First-principles data

Task: estimate the r2SCAN+rVV10 with HSE06 band edges result for Cu(110) [Fm3̄m] deposited on Cs₂GeF₆(110) [Fm3̄m] (remark: this method failed a lab check: a barrier's change between two metals on one substrate).
Answer: n-type barrier height 2.19 eV and p-type barrier height 6.61 eV

Task: estimate the r2SCAN with HSE06 band edges result for Rh on Si(001).
Answer: n-type barrier height 0.579 eV and p-type barrier height 0.540 eV
In the lab, Rh on Si shows a Schottky barrier for electrons of 0.72 eV (300 K, n-type).

Task: estimate the r2SCAN+rVV10 with HSE06 band edges result for YB₁₂(110) [Fm3̄m] deposited on C(100) [Fd3̄m], coincidence cell 3 (remark: this method failed a lab check: a barrier's change between two metals on one substrate).
Answer: n-type barrier height 4.68 eV and p-type barrier height 0.628 eV

Q: What does r2SCAN+rVV10 with HSE06 band edges give for IrO₂(101) [P4₂/mnm] deposited on Al₂O₃(100) [C2/m] (remark: this method failed a lab check: a barrier's change between two metals on one substrate)?
A: The n-type barrier height is 3.46 eV and the p-type barrier height is 3.18 eV.

Task: estimate the r2SCAN+rVV10 with HSE06 band edges result for Fddd TiGe2(001) on P63mc CdS(0001)A (remark: this method failed a lab check: a barrier's change between two metals on one substrate).
Answer: n-type barrier height 0.194 eV and p-type barrier height 2.00 eV

Task: estimate the r2SCAN+rVV10 with HSE06 band edges result for Pt(100) [Fm3̄m] deposited on SrS(100) [Fm3̄m] (remark: this method failed a lab check: a barrier's change between two metals on one substrate).
Answer: n-type barrier height 1.56 eV and p-type barrier height 1.85 eV

Q: What does r2SCAN+rVV10 with HSE06 band edges give for P63/mmc AuSn(10-10) on Fm-3m CaS(100) (remark: this method failed a lab check: a barrier's change between two metals on one substrate)?
A: The n-type barrier height is 1.35 eV and the p-type barrier height is 2.04 eV.

Q: What does r2SCAN+rVV10 with HSE06 band edges give for single-layer GaS supported on TaS₂ (remark: this method failed a lab check: a barrier's change between two contacts, against spectra)?
A: The n-type barrier height is 2.36 eV and the p-type barrier height is 0.919 eV.

Q: What does r2SCAN+rVV10 with HSE06 band edges give for Ti(101̄1) [P6₃/mmc] deposited on CaSnO₃(010) [Pnma] (remark: this method failed a lab check: a barrier's change between two metals on one substrate)?
A: The n-type barrier height is 0.260 eV and the p-type barrier height is 3.95 eV.

Q: What does r2SCAN+rVV10 with HSE06 band edges give for P63/mmc Ti(0001) on P6/mmm Li3N(10-10) (remark: this method failed a lab check: a barrier's change between two metals on one substrate)?
A: The n-type barrier height is 0.0637 eV and the p-type barrier height is 1.94 eV.

Q: What does r2SCAN+rVV10 with HSE06 band edges give for AuSn(0001) [P6₃/mmc] deposited on Si₃N₄(101̄0) [P6₃/m] (remark: this method failed a lab check: a barrier's change between two metals on one substrate)?
A: The n-type barrier height is 3.98 eV and the p-type barrier height is 1.81 eV.

Task: estimate the r2SCAN+rVV10 with HSE06 band edges result for Pt₃Te₄(0001) [R3̄m] deposited on KH(110) [Fm3̄m], coincidence cell 2 (remark: this method failed a lab check: a barrier's change between two metals on one substrate).
Answer: n-type barrier height 3.48 eV and p-type barrier height 1.03 eV

Task: estimate the r2SCAN with HSE06 band edges result for the TiSi₂/SiGe(100) metal-semiconductor junction.
Answer: n-type barrier height 0.595 eV and p-type barrier height 0.439 eV

Task: estimate the r2SCAN with HSE06 band edges result for the Ag/InGaAs₂(110) metal-semiconductor junction (remark: this method failed a lab check: a barrier's change between two contacts on one III–V crystal; this method failed a lab check: a barrier's change between two nitrides or other such compounds on Si or Ge).
Answer: n-type barrier height 0.156 eV and p-type barrier height 0.363 eV

Q: What does r2SCAN with hybrid band edges give for the a-Ba₀.₇Al₀.₃O₁.₁₅–4H-SiC interface (remark: a learned potential made the glass; this method failed a lab check: barrier for electrons)?
A: The CBO (barrier for electrons) is 0.167 eV.

Task: estimate the r2SCAN+rVV10 with HSE06 band edges result for V₂AlC(0001) [P6₃/mmc] deposited on K₃Sb(0001) [P6₃/mmc] (remark: this method failed a lab check: a barrier's change between two metals on one substrate).
Answer: n-type barrier height 0.286 eV and p-type barrier height 0.583 eV

Task: estimate the r2SCAN+rVV10 with HSE06 band edges result for Cr(110) on CaTiO3(100) (orthorhombic perovskite structure).
Answer: n-type barrier height 0.0675 eV

Q: What does r2SCAN+rVV10 with HSE06 band edges give for monolayer MoSSe (S side down) on Pt(100) (remark: this method failed a lab check: a barrier's change between two contacts, against spectra)?
A: The n-type barrier height is 0.790 eV and the p-type barrier height is 1.16 eV.

Q: What does r2SCAN+rVV10 with HSE06 band edges give for P63/mmc Ti2AlC(0001) on P63/mmc Zr2N2S(0001) (remark: this method failed a lab check: a barrier's change between two metals on one substrate)?
A: The n-type barrier height is -0.209 eV and the p-type barrier height is 1.64 eV.

Q: What does r2SCAN+rVV10 with HSE06 band edges give for the MgAl₂O₄(001)–Ir(001) interface?
A: The n-type barrier height is 3.99 eV.

Task: estimate the r2SCAN+rVV10 with HSE06 band edges result for the NaTaO₃(120)–Ir(111) interface.
Answer: n-type barrier height 1.31 eV

Q: What does r2SCAN+rVV10 with HSE06 band edges give for Ag₃Sn(001) [Pmmn] deposited on SnO₂(110) [P4₂/mnm], coincidence cell 3 (remark: this method failed a lab check: a barrier's change between two metals on one substrate)?
A: The n-type barrier height is -0.316 eV and the p-type barrier height is 3.17 eV.

Task: estimate the r2SCAN+rVV10 with HSE06 band edges result for the Ta₂O₅(100)–Ru(0001) interface.
Answer: n-type barrier height 1.16 eV

Q: What does r2SCAN with HSE06 band edges give for the K/Si(111) metal-semiconductor junction?
A: The n-type barrier height is 0.855 eV and the p-type barrier height is 0.264 eV.
Measurements on K on Si find a Schottky barrier for electrons of 0.73 eV ((111) face, 80 K, n-type Si, polycrystalline metal, UHV cleaved, C-V).

Task: estimate the r2SCAN+rVV10 with HSE06 band edges result for the bixbyite-type In₂O₃(110)–Ni(111) interface.
Answer: n-type barrier height -0.128 eV

Q: What does r2SCAN with HSE06 band edges give for the Li/Ge(110) metal-semiconductor junction?
A: The n-type barrier height is 0.264 eV and the p-type barrier height is 0.389 eV.

Q: What does r2SCAN+rVV10 with HSE06 band edges give for Pd(100) [Fm3̄m] deposited on SrTiO₃(100) [Pm3̄m] (remark: this method failed a lab check: a barrier's change between two metals on one substrate)?
A: The n-type barrier height is 0.683 eV and the p-type barrier height is 2.65 eV.

Task: estimate the r2SCAN+rVV10 with HSE06 band edges result for P6/mmm ZrB2(0001) on P63mc AlN(0001)A (remark: this method failed a lab check: a barrier's change between two metals on one substrate).
Answer: n-type barrier height 2.84 eV and p-type barrier height 2.81 eV

Task: estimate the r2SCAN+rVV10 with HSE06 band edges result for Ti(0001) [P6₃/mmc] deposited on BaCu₄S₃(021) [Cmcm] (remark: this method failed a lab check: a barrier's change between two metals on one substrate).
Answer: n-type barrier height 0.308 eV and p-type barrier height 0.558 eV

Q: What does r2SCAN+rVV10 with HSE06 band edges give for the CaF₂(110)–La(111) interface?
A: The n-type barrier height is 2.23 eV.

Task: estimate the r2SCAN+rVV10 with HSE06 band edges result for Fe(100) [Im3̄m] deposited on ScF₃(100) [Pm3̄m], coincidence cell 2 (remark: this method failed a lab check: a barrier's change between two metals on one substrate).
Answer: n-type barrier height 1.70 eV and p-type barrier height 7.10 eV

Task: estimate the r2SCAN with hybrid band edges result for amorphous Si0.5Y0.5O1.27N0.32 on 4H-SiC (remark: a learned potential made the glass; this method failed a lab check: barrier for electrons).
Answer: CBO (barrier for electrons) 1.45 eV